First-principles data

Calculations on rhombohedral Li2TlAsI6 in R-3, no. 148 with r2SCAN+SOC yield a conduction-band effective mass of 0.48 m0.

Calculations on CsRbAuP in P21/m with r2SCAN+D3(BJ)-ATM yield a conduction-band effective mass of 0.38 m0.

With DFT (PBEsol), we obtain for triclinic ZnScGaSe3Te in P1, no. 1 a conduction-band effective mass of 0.66 m0.

With BEEF-vdW, we obtain for trigonal HfTiPtS6 in P3m1, no. 156 a conduction-band effective mass of 1.09 m0.

With HISS, we obtain for tetragonal MgHg4Se5 in I-4m2, no. 119 a conduction-band effective mass of 0.07 m0.

With DFT (PBEsol), we obtain for In5Al2P4As3 in R3m a conduction-band effective mass of 0.05 m0.

With DFT (PBEsol), we obtain for monoclinic Mg4ZnS3Se2 in Cm, no. 8 a conduction-band effective mass of 0.21 m0.

With r2SCAN+D3(BJ), we obtain for Zn2Ge2PAs3 in C2 (remark: doubtful) a conduction-band effective mass of 0.07 m0.